Calculated properties

Y<sub>2</sub>ScIn<sub>2</sub>(100) (space group P4/mbm), 7.8 Å thick film
functional: PBEsol
near-Fermi-level density of states (DOS, window half-width ≈ 0.2 eV): 1.514 states/eV per atom

AgAu<sub>3</sub>Hg<sub>4</sub>S<sub>4</sub> (space group P-1)
functional: r²SCAN
hole effective mass (harmonic mean over directions): 0.391 mₑ
shear modulus (VRH average): 5.59 GPa
modulus of elasticity (Hill average): 15.81 GPa
ν<sub>H</sub>: 0.414
v<sub>L</sub> (polycrystal): 2.043 km s⁻¹
polycrystalline transverse sound velocity: 0.784 km s⁻¹

Cs<sub>2</sub>Cu<sub>3</sub>HfF<sub>12</sub> (space group R-3m), neutral F self-interstitial (F<sub>i</sub>), 36-site supercell, all Δμ = 0 relative to the elemental phases
functional: PBEsol
remark: not the ground state; doubtful
formation energy E<sub>f</sub>: -1.32 eV

CrCuAl<sub>2</sub> (space group P4/mmm), Ni on the Cr site (Ni<sub>Cr</sub>), site fraction 1/8
functional: PBEsol
substitution energy E<sub>sub</sub>: -0.81 eV